Calculated properties

Q: What does HISS give for an O vacancy near the interface of monoclinic HfO2 with its (001) face on amorphous SiO2 (2-coordinated site (all Si) in amorphous SiO2, 2.0 Å away from interface 1) (remark: one site in one model; a metastable level in HSE06; a nearby site is lower; a lower state of another sort isn't counted; the same calculation in HSE06 missed its lab check)?
A: The E(+1/0) − E_v, m-HfO2 is 4.87 eV.